Simulation summary

When Sr$_2$PtGeN (P2$_1$/m) is calculated with DFT (r2SCAN), the nearest-neighbour Ge–N distance is 1.85 Å, the nearest-neighbour Pt–Ge distance is 2.38 Å and the nearest-neighbour Sr–N distance is 2.52 Å. We ran DFT (r2SCAN) on Sc3RhPd2Ga3 (P-62m) and found that its real permittivity ε′ at 633 nm is 3.9 and its ε″(633 nm) is 20.